First-principles data

Task: estimate the HISS result for the (010) face of CsBF4 [#62] (8.7 Å slab) (remark: doubtful: it includes the strain energy of another functional's geometry).
Answer: surface energy 0.1 J/m2

Task: estimate the SCAN+rVV10 result for neutral copper in an interstitial position (Cu_i) in Sr6N2OF3 [#12] (periodic cell with 36 atoms) (remark: doubtful: the average over energy may be far from the value at the Fermi level itself, and can even change the other way).
Answer: density of states within about 0.4 eV of the Fermi level 0.116 states/eV per atom

Task: estimate the HSE06 hybrid DFT result for a neutral selenium-on-tellurium antisite defect (Se_Te) (site 5 of 5) in Ge8SSe2Te5 [#6] (vs. pure elements, 32 atoms/cell).
Answer: formation energy -0.2 eV

Q: What does HSE06 hybrid DFT give for the (100) face of intermetallic WCo2Ni [#139] (7.2 Å slab)?
A: The theoretical band gap is 0.0 eV.

Q: What does HSE06 hybrid DFT give for scandium at the strontium position (Sc_Sr) in orthorhombic ZrSrO3 [#62] (sublattice concentration 1/8)?
A: The theoretical widest gap near the Fermi level is 5.467 eV and the theoretical gap between filled and empty levels is 0.000 eV.

Task: estimate the rVV10 result for the neutral yttrium self-interstitial (Y_i) in Y2Be2SiO7 [#113] (periodic cell with 48 atoms).
Answer: net spin moment of the cell 1 μB and largest spin moment on one atom 0.408 μB

Q: What does r2SCAN meta-GGA give for the (100) face of intermetallic Pu2Ni2Sn [#127] (7.0 Å slab) (remark: not the ground state)?
A: The magnetic moment is 2.1 μB/atom.

Q: What does r2SCAN meta-GGA give for calcium silver carbide (Ca2AgC) [#63]?
A: The volume is 22 Å³/atom.